Calculations on perovskite SrHfO3 with 1 Y for Hf and 1 F for O in 8 formula units (lowest arrangement found, stress-free, space group P1, pseudocubic axes a ≤ b ≤ c) with DFT (LDA) (remark: the same calculation in r2SCAN+rVV10 missed its lab check) yield a soft-mode frequency along a of 195 cm-1, a soft-mode frequency along b of 237 cm-1, a soft-mode frequency along c of 194 cm-1, a soft-mode share of the ionic permittivity along a of 0.18, a soft-mode share of the ionic permittivity along b of 0.09 and a soft-mode share of the ionic permittivity along c of 0.13. Calculations on an O atom (bonded to 1 In, 1 Ga and 1 Zn; 3.05 Å from the defect) at an O vacancy (charge +2; the missing O was bonded to 2 In, 1 Ga and 1 Zn; nearest metals Ga at 1.7 Å, Zn at 2.1 Å, In at 2.4 Å, In at 2.5 Å and In at 3.5 Å) in amorphous indium gallium zinc oxide with an atomic ratio of In:Ga:Zn = 2:3:1 with DFT (r2SCAN) (remark: not checked against measurements; a learned potential made the glass; includes a lasting rearrangement of the glass; without the cell's charged background, about 0.2 eV higher per unit of positive charge; with the core hole its sign may differ) yield an initial-state O 1s binding-energy shift (relative to its element's mean in the defect-free film) of -0.07 eV and an initial-state O 1s binding-energy shift (relative to the same atom without the defect) of -0.09 eV. Calculations on a surface Al atom (bonded to 5 O, and to O of the adsorbate; 2.0 Å below the adsorbate-free surface's top heavy atom) beside intact adsorbed hexafluoroacetylacetone (enol) on amorphous Al2O3 with 7.2 OH per nm² (coverage 0.90 per nm²) with PBEsol ΔSCF on r²SCAN+rVV10 geometries (remark: its lab check passed, but had no case like this; one small patch, and a learned potential made the glass; the surface is metastable, as it has a lower form) yield a core-level Al 2p3/2 binding-energy shift (relative to the substrate's own line) of 0.71 eV. With DFT (r2SCAN), we obtain for an In atom (neighbours O at 2.05, 2.12, 2.16 and 2.24 Å; nearest metal Ga at 2.98 Å; 1.83 Å from the defect) with the most spin in its sphere at an O vacancy (charge +1; the missing O was bonded to 3 In; nearest metals In at 1.8 Å, In at 2.0 Å, In at 2.2 Å, Zn at 3.2 Å and Zn at 3.4 Å) in low-density amorphous InGaZnO₄ (4.75 g/cm³) (remark: a learned potential made the glass; this form is never the stable one in HSE06) a net s spin on the atom (in its PAW sphere) of 0.078 electrons, a net p spin on the atom (in its PAW sphere) of 0.076 electrons and a net d spin on the atom (in its PAW sphere) of 0.006 electrons. With DFT (r2SCAN), we obtain for interstitial hydrogen near the interface between Si₄O₅N₂ and Si(001) (Δz = 8.2 Å into Si from interface 2, 2 Si bonded in the +1 state, 1 Si in the -1 state) (remark: one site in one model; the same calculation in HSE06 missed its lab check) an effective correlation energy U (charge 0) of 0.02 eV. Calculations on the reaction PtCl₂(CO)(g) + e⁻ → PtCl(CO)⁺(g) + Cl(g) + 2e⁻ with CCSD(T)//ωB97X-D3(BJ) (remark: not checked against measurements) yield a thermochemical threshold energy at 0 K of 12.31 eV. With PBEsol on rescaled r²SCAN geometries, we obtain for a free-standing 1.07 nm thick (0001) film of Ru in P63/mmc (5 atomic layers, with 7.9 F atoms/nm² adsorbed in an ordered layer on the top face, 300 K, current along [11-20]) (remark: not checked against measurements) a ballistic conductance per width of 19.5 G₀/nm, a ballistic conductance per cross-sectional area of 1.43 ×10¹⁵ S/m², a ratio to the bulk's ballistic conductance per area of 0.969, a ratio to the bulk's conductivity (at the same constant relaxation time) of 0.716 and a ratio to the clean film's ballistic conductance (along the same crystal direction) of 0.788. With PBEsol + Boltzmann transport with electron-phonon scattering, we obtain for SnCa in Cmcm, #63 (axis convention c < a < b) (remark: the same calculation in r2SCAN missed its lab check on Hall coefficients for a constant mean free path) an ordinary weak-field Hall coefficient at 295 K (negative if electron-like) (field along a) of -10.6 ×10⁻¹⁰ m³/C, an ordinary weak-field Hall coefficient at 295 K (negative if electron-like) (field along b) of 5.14 ×10⁻¹⁰ m³/C, an ordinary weak-field Hall coefficient at 295 K (negative if electron-like) (field along c) of -0.377 ×10⁻¹⁰ m³/C, an ordinary weak-field Hall coefficient at 295 K (negative if electron-like) (averaged over directions) of -1.94 ×10⁻¹⁰ m³/C and a phonon-limited Hall mobility at 295 K (from the means over directions) of 5.0 cm²/(V s). Calculations on gaseous Rh(OAc) (name: (acetato)rhodium) with ωB97M-V//ωB97X-D3(BJ) yield a change in the cation's energy on relaxing from the neutral's geometry of -0.69 eV. Calculations on the reaction O-H* + Hf(NMe2)4 → O-Hf(NMe2)3* + HNMe2 (Hf(NMe2)4 = tetrakis(dimethylamido)hafnium) at a full inhibitor layer of aniline (bound by aniline + OH* → C6H6N* + H2O; 4.2 per nm²), less one molecule per cell, on Cu2O(100) with 5.6 bridging OH per nm² (a model of copper's native oxide) (1.43 nm² cell) with r²SCAN+rVV10 yield a reacting H-N distance at the transition state of 1.07 Å, a reacting Hf-O distance at the transition state of 3.05 Å, a reacting O-H distance at the transition state of 1.58 Å and a reacting Hf-N distance at the transition state of 2.24 Å. Calculations on the reaction O-[C3H9Si]* + InCp → O-In* + [C3H9Si]C5H5 (InCp = (cyclopentadienyl)indium) at a full inhibitor layer of (dimethylamino)trimethylsilane (bound by SiMe3(NMe2) + H* → SiC3H9* + C2H7N; 2.8 per nm²), less one molecule per cell, on amorphous SiO₂ surface with an OH density of 4.1 nm⁻² (A = 1.45 nm², P = 10 Pa) with transition-state theory on rev-vdW-DF2//r²SCAN+rVV10 (remark: not checked against measurements; one patch of a glass that a learned potential made; the slab has a lower form; with estimated vibrations) yield a log10 of the net rate per site in s⁻¹, ignoring competing reactions (150 °C) of -23.9, a log10 of the net rate per site in s⁻¹, ignoring competing reactions (250 °C) of -19.2 and a log10 of the net rate per site in s⁻¹, ignoring competing reactions (350 °C) of -16.0. Calculations on gaseous ZrH3⁺ (singlet, cation of: zirconium trihydride) with ωB97X-D3(BJ) yield a Hirshfeld charge on the Zr atom of 1.29 e and a Hirshfeld charge on each H atom of -0.10 e. With rev-vdW-DF2, we obtain for the elementary step CH₃C(CH₂)N* + * → CH₃CN* + CH₂* on Cu(111) a C-C distance in the transition state (breaking bond) of 2.40 Å, a magnitude of the transition state's imaginary frequency (rigid slab) of 112 cm-1, a net Bader charge on the adsorbate in the transition state of -0.84 e and a zero-point correction to the forward barrier of -0.13 eV. Calculations on the gas-phase dissociative ionization e⁻ + Mo(NtBu)F → Mo(NtBu)⁺ + F + 2 e⁻ with ωB97M-V//ωB97X-D3(BJ) (remark: not checked against measurements) yield a thermochemical threshold energy at 0 K of 12.19 eV. With detailed balance with unit sticking on rev-vdW-DF2, we obtain for AlH3 adsorbed on Ir(111) (remark: this method missed its lab check on binding energies; a bond is so stretched that an adsorbate may be little more than its pieces) a log10 of the desorption rate constant in s⁻¹ (200 °C) of -27.9, a log10 of the desorption rate constant in s⁻¹ (300 °C) of -20.2 and a log10 of the desorption rate constant in s⁻¹ (400 °C) of -14.8. With rev-vdW-DF2, we obtain for the band of the skeletal bend at N bonded to two C and Hf (mixed with the motion of the slab's own bonds; skeletal bend at Hf bonded to three N and two Si; 2 modes per cell) at the reacting site after the step Hf(NEtMe)4 → Hf(NEtMe)3* + NEtMe* on bare buckled-dimer Si(100)-p(2×2) surface (in-plane cell area of 1.2 nm²) (remark: the product may have lower forms) a harmonic wavenumber (intensity-weighted mean) of 396 cm-1. Calculations on the aqueous cleavage of the Si-N bond of Si(NH2)2F-NHSiH3 (a cluster model of silicon nitride) by acetic acid (3 additional explicit H₂O, etchant at 1 mol L⁻¹, associative reaction path) with ωB97M-V/C-PCM//B3LYP-D4 (remark: this method missed its lab check) yield a Gibbs energy of the fourth transition state relative to the separated reactants (Si-O forms, 25 °C) of -1.0 kJ/mol, a Gibbs energy of the fourth intermediate relative to the separated reactants (adduct, 25 °C) of -28.6 kJ/mol, a Gibbs energy of the fifth intermediate relative to the separated reactants (adduct, 25 °C) of 7.0 kJ/mol, a Gibbs energy of the sixth transition state relative to the separated reactants (H transfer, 25 °C) of 8.6 kJ/mol, a Gibbs energy of the sixth intermediate relative to the separated reactants (adduct, 25 °C) of 1.2 kJ/mol and a Gibbs energy of the seventh transition state relative to the separated reactants (Si-N breaks, 25 °C) of 13.4 kJ/mol. Calculations on CH₂NH₂* dissociation to CHNH₂* + H* on the IrAl(110) surface exposing both Al and Ir with rev-vdW-DF2 (remark: this method missed its lab check) yield an activation barrier from the adsorbed reactant of 0.56 eV. Calculations on HgMg in Pm3̄m, #221 (at the r2SCAN equilibrium geometry) with HSE06 + Boltzmann transport with a constant mean free path (remark: not checked against measurements) yield a transverse orbital magnetoresistance Δρ/ρ (averaged over three axes, with field times mean free path at 100 T nm) of 1.5 %, a transverse orbital magnetoresistance Δρ/ρ (averaged over three axes, with field times mean free path at 1000 T nm) of 35 %, a longitudinal orbital magnetoresistance Δρ/ρ (averaged over three axes, with field times mean free path at 100 T nm) of 0.83 % and a longitudinal orbital magnetoresistance Δρ/ρ (averaged over three axes, with field times mean free path at 1000 T nm) of 21 %. Calculations on a free-standing (001) slab of tetragonal (P42/nmc) Hf₀.₅Zr₀.₅O₂ with 6 cation layers (indexed on a 3.6 × 3.6 × 5.2 Å cell, Hf and Zr in alternate planes, at +1.5% biaxial strain, bare, held to its symmetry) with PBEsol on r²SCAN+rVV10 geometries (remark: not checked against measurements; keeps its phase only while its symmetry is held) yield a surface energy (mean of both faces, relative to the equally strained crystal) of 1.4 J/m², an energy relative to the bulk monoclinic (P21/c) phase without strain of 522.2 meV per cation and a magnitude of the difference between its faces' vacuum levels of 0.00 eV. Calculations on Ga₂Au₃Rb in Pnma, #62 (r2SCAN-relaxed structure, b < c < a) with HSE06 + Boltzmann transport with a constant mean free path (remark: the same calculation in r2SCAN missed its lab check; so anisotropic that a polycrystal's value can lie far from the mean) yield an apparent carrier density from the size of the mean Hall coefficient at 295 K of 1.37 ×10²² cm⁻³ and a Hall mobility at 295 K per nm of mean free path of 1.49 cm²/(V s). Calculations on the sulfur–selenium neutral-atom pair in isolation (lowest unrestricted SCF solution located) with scalar-relativistic r²SCAN yield a net number of unpaired spins (0.5 Å apart) of 4, a net number of unpaired spins (0.6 Å apart) of 2, a net number of unpaired spins (0.7 Å apart) of 2, a net number of unpaired spins (0.8 Å apart) of 2, a net number of unpaired spins (0.9 Å apart) of 2 and a net number of unpaired spins (1 Å apart) of 2. With PBEsol ΔSCF on r²SCAN geometries, we obtain for a pair made of an As vacancy defect and interstitial H in zincblende GaAs (charge 0, atom: Ga with 3 As at 2.49 to 2.69 Å and 1 Ga at 2.79 Å, 2.0 Å from the defect) (remark: such values missed their lab check, which had only other elements; one k-point can split like atoms by about 0.3 eV) a core-level Ga 2p binding-energy shift (relative to the perfect crystal) of -0.21 eV. Calculations on interstitial H near SiO₂ on Si-strained Si₀.₇₅Ge₀.₂₅(001) (2.0 Å into the amorphous SiO2 from interface 2, bonded to 1 O at charge +1, bonded to 1 H at charge -1, Fermi level at the VBM of Si0.75Ge0.25, against H2 molecules) with HISS (remark: one site in one model; the defect moves or rebonds away from this site; not checked against measurements) yield a formation energy (charge 0) of 1.42 eV.